Computed values

According to DFT-PBE, beta-Si3N4 [#176] (P63 starting geometry) has a relative energy E_rel (reference: P63/m structure) of 0.00 meV atom⁻¹. According to DFT-r2SCAN, cubic Sn3N4 [#220] has a relative energy E_rel (reference: P63/m structure) of 17.18 meV atom⁻¹. At the DFT-PBE level, cubic Ge3N4 [#220] shows a relative energy E_rel (reference: P63/m structure) of 56.65 meV atom⁻¹. At the MACE-MPA-0+D3(BJ) (machine-learned potential) level, SiP2O7 [P21/c] shows a relative energy E_rel (reference: P63/m structure) of 44.52 meV atom⁻¹.